First-principles data

| crystal | space group | case | method | remark | result |
|---|---|---|---|---|---|
| Ca₆Si₂O | No. 14 | - | LC-ωPBE | - | calculated widest band gap in the vicinity of the Fermi level 4.981 eV; calculated E_gap (HOMO-LUMO) 4.981 eV |
| Sn4GeSe10 | P-3m1 | In substituting for Sn (site 2 of 2), 1 in 12 | HSE06+D3(BJ) | - | substitution energy 0.68 eV |
| Sr2Ca6IrPd | Fm-3m | neutral N interstitial, 40-atom cell | DFT (r2SCAN) | - | largest displacement magnitude among host-lattice atoms 0.375 Å |
| K₃TiCl₆ | No. 148 | - | HISS | - | calculated energy band gap 4.19 eV |
| Ca₃Hg₂P₄ | No. 12 | - | hybrid DFT (HSE06) | doubtful: the gap is so narrow that the bands may be inverted | conduction-band effective mass 0.19 m₀ |
| (010) CaIrGaSn surface | No. 36 | thickness t = 10.5 Å | DFT (r2SCAN) | - | mean nearest-neighbour (NN) spacing 2.718 Å; geometric slab thickness excluding atomic radii 8.774 Å; separation of the closest pair of atoms 2.559 Å |
| V₅Si | No. 65 | - | DFT (PBEsol) | - | average DOS within approximately ±0.2 eV of the Fermi level 0.957 states/eV per atom; G_Hill 62.65 GPa; Young's modulus E in the Hill approximation 170.5 GPa; Hill-averaged Poisson ratio 0.360; vL (polycrystal) 6.841 km s⁻¹; speed of sound (shear waves, polycrystal) 3.196 km s⁻¹ |
| HgZn4Te5 | I-4m2 | neutral Zn vacancy (site 1 of 2), 30-atom cell | r²SCAN+D3(BJ)-ATM | doubtful: the moment doesn't fit the electron count, so bands are partly filled on this k-mesh | total magnetic moment per cell 1.182 μ_B; largest local spin magnetic moment μ_spin 0.110 μ_B |